Simulation summary

crystal  space group  method  energy width ΔE of the hyperbolic window [eV]  average interband ε₂ between 800 and 2500 nm
Ca4PtN  C2/c  r2SCAN  0.00  20
tetragonal Mg2RhPt3Si4  P-4m2, tetragonal  r2SCAN  0.00  36
orthorhombic Nb3W2B6  Cmmm, orthorhombic  r2SCAN  0.00  53
Sc8ZrN6  R-3  r2SCAN  0.13  20
orthorhombic Y3Pt4Ga4  Immm, orthorhombic  r2SCAN  0.00  40
monoclinic Ca5Mg6  C2/m, monoclinic  r2SCAN  0.00  36
tetragonal Y5Ga3  P4/ncc, tetragonal  r2SCAN  0.00  37
tetragonal Rh3CuIn4  I4/mmm, tetragonal  r2SCAN  0.00  28